Calculated properties

amorphous oxide of In and Zn in the atomic ratio 1:3, O atom (bonded to 1 In and 3 Zn at 1.89 to 2.41 Å), quenched sample no. 4, free of defects by LAK on r2SCAN geometries (remark: such values missed their lab check; a learned potential made the glass; the sign means little, as η is near 1) -> quadrupole coupling C_Q of ¹⁷O -1.35 MHz
hydrogen-covered silicon (001) 2×1 surface, reaction SiHCl(g) + H* → SiH2Cl* (insertion in a surface bond) at a surface Ge atom next to Si, 2.36 nm² surface cell by r2SCAN+rVV10 -> Si-Ge distance at the transition state (a bond that the reaction forms) 2.47 Å, Si-H distance at the transition state (a bond that the reaction forms) 1.66 Å, Ge-H distance at the transition state (a bond that the reaction breaks) 1.86 Å, lower bound on the transition state's imaginary frequency 359 cm-1